Calculated properties

| Formula | Symmetry | System | Functional | Remark | Substitutional energy [eV] |
|---|---|---|---|---|---|
| NbWS2Se2 | Cm | Sb substituting for S (next to 2 Nb and 1 W), 1 in 12 | optB88-vdW | doubtful: it includes the strain energy of another functional's geometry | 3.06 |
| monoclinic titanium dioxide (TiO₂) | C2, #5 | Cl_{O} defect (site 3 of 5), 1/16 substitution | GGA-PBEsol | - | 2.98 |